[r²SCAN] Mg₃Cu₂ (P4/mbm, #127): PDOS(EF) of copper 3d orbitals per eV per atom of Cu = 0.041
[r²SCAN] Mn₁₁Ge₈ (Pnma, #62): PDOS(EF) of manganese 3d orbitals per eV per atom of Mn = 0.55, PDOS(EF) of germanium 4s orbitals per eV per atom of Ge = 0.064, PDOS(EF) of germanium 4p orbitals per eV per atom of Ge = 0.16
[r²SCAN] Ru₅RhGa₆ (Immm, #71): PDOS(EF) of ruthenium 4d orbitals per eV per atom of Ru = 1.48, PDOS(EF) of rhodium 4d orbitals per eV per atom of Rh = 0.60, PDOS(EF) of gallium 4s orbitals per eV per atom of Ga = 0.013, PDOS(EF) of gallium 4p orbitals per eV per atom of Ga = 0.12
[r²SCAN] FeGe₂ (C2/m, #12): PDOS(EF) of iron 3d orbitals per eV per atom of Fe = 0.43, PDOS(EF) of germanium 4s orbitals per eV per atom of Ge = 0.022, PDOS(EF) of germanium 4p orbitals per eV per atom of Ge = 0.14
[r²SCAN] Ni₂Pt₃Zn (P4/mmm, #123): PDOS(EF) of nickel 3d orbitals per eV per atom of Ni = 1.28, PDOS(EF) of platinum 5d orbitals per eV per atom of Pt = 0.44, PDOS(EF) of zinc 3d orbitals per eV per atom of Zn = 0.012
[r²SCAN] Pt₆CuIn (P4/mmm, #123): PDOS(EF) of platinum 5d orbitals per eV per atom of Pt = 0.99, PDOS(EF) of copper 3d orbitals per eV per atom of Cu = 0.41, PDOS(EF) of indium 5s orbitals per eV per atom of In = 0.25, PDOS(EF) of indium 5p orbitals per eV per atom of In = 0.15
[r²SCAN] La₂Ni₄Sn₃Ge (P-4m2, #115): PDOS(EF) of germanium 4p orbitals per eV per atom of Ge = 0.27
[r²SCAN] SrCa₁₂Zn₆ (Im-3, #204): PDOS(EF) of strontium 4d orbitals per eV per atom of Sr = 1.09, PDOS(EF) of calcium 3d orbitals per eV per atom of Ca = 0.65, PDOS(EF) of zinc 3d orbitals per eV per atom of Zn = 0.005